DFT results

- MoSeTe (Pmn2$_{1}$), 2D sheet, thickness 1 layer: r2SCAN meta-GGA computed VBM–CBM gap 0.0 eV
- magnesium cadmium zinc oxide MgCdZnO$_{3}$ (P3m1): DFT-LDA CBM effective mass 0.18 m₀
- perovskite calcium manganite (Pnma), (100) slab, 5.3 Å slab: LAK (remark: not the ground state) electron affinity (EA) 4.5 eV
- Nb$_{4}$CN$_{2}$ (I4/mmm): GGA-PBE ΔE$_{f}$ -0.9 eV per atom